Simulation summary

Task: estimate the hybrid DFT (HSE06) result for Mg4CaSrP2As2 in Cm (remark: doubtful: it includes the strain energy of another functional's geometry).
Answer: energy of mixing from CaMg2PAs and SrMg2PAs in the P3m1 structure 5.030 meV/atom